Simulation summary

rhombohedral CuNi2CoSi4 in R-3m, rhombohedral, spin-orbit: if heavy / anisotropic Eliashberg theory in r2SCAN / r2SCAN superconducting critical temperature from the anisotropic Eliashberg equations with any spin–orbit coupling (SOC) correction applied 0.1 K